DFT results

solid Fe(C10H16NO)(C5H5) (C10H16NO has SMILES CC([c-]1ccc(CO)c1)N(C)C), molecular crystal, space group P212121, 4 formula units per primitive cell / r2SCAN+rVV10//rev-vdW-DF2 (remark: the same calculation in rev-vdW-DF2 missed its lab check on differences between like compounds) / energy of sublimation in the static-lattice approximation: 149.2 kJ mol⁻¹ / molar enthalpy of sublimation at T = 298 K, taken as the electronic sublimation energy minus 2RT: 144.2 kJ mol⁻¹
solid Hg(SiMe3)2, molecular crystal, space group Ccce, 4 formula units per primitive cell / r2SCAN+rVV10//rev-vdW-DF2 (remark: the same calculation in rev-vdW-DF2 missed its lab check on differences between like compounds) / energy of sublimation in the static-lattice approximation: 97.8 kJ mol⁻¹ / heat of sublimation at 298 K: 93.4 kJ mol⁻¹
solid Sm(C5H4SiMe3)3 (C5H4SiMe3 has SMILES C[Si](C)(C)c1cc[cH-]c1), molecular crystal, orthorhombic, Pbca, Z = 8 / rev-vdW-DF2 (remark: this method missed its lab check on differences between like compounds; this functional's sublimation energies depend on the pseudopotentials) / energy of sublimation in the static-lattice approximation: 152.9 kJ mol⁻¹ / molar enthalpy of sublimation at T = 298 K, taken as the electronic sublimation energy minus 2RT: 147.9 kJ mol⁻¹ / E<sub>coh</sub> (relative to isolated molecules at the in-crystal geometry): 165.4 kJ mol⁻¹ / energy change on relaxing an isolated molecule from its crystal geometry: -12.5 kJ mol⁻¹
solid Ti(hmds)2(NMe2)Cl, molecular crystal, space group P21/c, 8 formula units per primitive cell, hypothetical packing copied from the Zr analogue / r2SCAN+rVV10//rev-vdW-DF2 (remark: the same calculation in rev-vdW-DF2 missed its lab check on differences between like compounds) / energy of sublimation in the static-lattice approximation: 130.8 kJ mol⁻¹ / molar enthalpy of sublimation at T = 298 K, taken as the electronic sublimation energy minus 2RT: 125.9 kJ mol⁻¹
solid Ga(C8H7F3NO2)3 (C8H7F3NO2 has SMILES Cc1nc(C=C([O-])C(F)(F)F)oc1C), molecular crystal, space group Pbca, 8 formula units per primitive cell, hypothetical packing copied from the Al analogue / PBE0-D4//rev-vdW-DF2 (remark: the same calculation in rev-vdW-DF2 missed its lab check on differences between like compounds) / energy of sublimation in the static-lattice approximation: 138.5 kJ mol⁻¹ / molar enthalpy of sublimation at T = 298 K, taken as the electronic sublimation energy minus 2RT: 133.5 kJ mol⁻¹ / ΔE<sub>disp</sub> (D4 part of the static sublimation energy): 150.4 kJ mol⁻¹
sublimation 1/2 Mg2(C8H17N2)4(s) → MgC16H34N4(g) (C8H17N2 has SMILES CC[N-]C(C)=NC(C)(C)C), molecular crystal, SG P21/c, 4 f.u./primitive cell, disordered structure treated as ordered / rev-vdW-DF2 (remark: this method missed its lab check on differences between like compounds; this functional's sublimation energies depend on the pseudopotentials) / energy of sublimation in the static-lattice approximation: 145.0 kJ mol⁻¹ / molar enthalpy of sublimation at T = 298 K, taken as the electronic sublimation energy minus 2RT: 140.0 kJ mol⁻¹
solid Ti(C11H21Si2)2(NH2) (C11H21Si2 has SMILES C[Si](C)(C)c1cc[c-]([Si](C)(C)C)c1), molecular solid crystallizing in P21/c, primitive cell containing 4 formula units / r2SCAN-D4//rev-vdW-DF2 (remark: the same calculation in rev-vdW-DF2 missed its lab check on differences between like compounds) / energy of sublimation in the static-lattice approximation: 131.2 kJ mol⁻¹ / molar enthalpy of sublimation at T = 298 K, taken as the electronic sublimation energy minus 2RT: 126.3 kJ mol⁻¹ / ΔE<sub>disp</sub> (D4 part of the static sublimation energy): 98.4 kJ mol⁻¹
solid C7H16BN (SMILES [BH3-][N+]12CCC(CC1)CC2), molecular solid, space group P213, 4 formula units in the primitive cell / r2SCAN-D4//rev-vdW-DF2 (remark: the same calculation in rev-vdW-DF2 missed its lab check on differences between like compounds) / energy of sublimation in the static-lattice approximation: 86.3 kJ mol⁻¹ / heat of sublimation at 298 K: 81.1 kJ mol⁻¹ / ΔE<sub>disp</sub> (D4 part of the static sublimation energy): 40.3 kJ mol⁻¹
solid Li4Na4(OtBu)8, molecular solid, space group P21, 4 formula units in the primitive cell / r2SCAN+rVV10//rev-vdW-DF2 (remark: the same calculation in rev-vdW-DF2 missed its lab check on differences between like compounds) / energy of sublimation in the static-lattice approximation: 159.3 kJ mol⁻¹ / molar enthalpy of sublimation at T = 298 K, taken as the electronic sublimation energy minus 2RT: 154.3 kJ mol⁻¹
solid Bi(C15H39N4Si3) (C15H39N4Si3 has SMILES C[Si](C)(C)[N-]CCN(CC[N-][Si](C)(C)C)CC[N-][Si](C)(C)C), molecular crystal, space group R-3, 2 formula units per primitive cell / r2SCAN+rVV10//rev-vdW-DF2 (remark: the same calculation in rev-vdW-DF2 missed its lab check on differences between like compounds) / energy of sublimation in the static-lattice approximation: 143.3 kJ mol⁻¹ / heat of sublimation at 298 K: 139.5 kJ mol⁻¹
the sublimation 1/2 Ti2(C8H14NO2)2(OiPr)6(s) → TiC17H35NO5(g) (C8H14NO2 has SMILES COCCN=C(C)C=C(C)[O-]), molecular crystal, space group P-1, 1 formula unit per primitive cell, hypothetical packing copied from the Zr analogue / PBE0-D4//rev-vdW-DF2 (remark: the same calculation in rev-vdW-DF2 missed its lab check on differences between like compounds) / energy of sublimation in the static-lattice approximation: 103.1 kJ mol⁻¹ / heat of sublimation at 298 K: 98.2 kJ mol⁻¹
transfer of BiBr<sub>3</sub> from the crystal to the gas phase, structure: layered, space group: C2/m, formula units per primitive cell: 2 / r2SCAN-D4//rev-vdW-DF2 (remark: the same calculation in rev-vdW-DF2 missed its lab check on differences between like compounds) / energy of sublimation in the static-lattice approximation: 125.9 kJ mol⁻¹ / heat of sublimation at 298 K: 121.1 kJ mol⁻¹ / ΔE<sub>disp</sub> (D4 part of the static sublimation energy): 34.5 kJ mol⁻¹